First-principles data

SnS$_{2}$ (#166), at a pressure of 3 GPa / LDA / volume: 20.4 Å³ per atom